First-principles data

In2GaAl4P7 (Imm2), -0.5% biaxial strain in the (001) plane / PBE / d_max from In to its first coordination shell: 2.560 angstrom / perpendicular strain ε_⊥ along the (001) normal: 0.486 %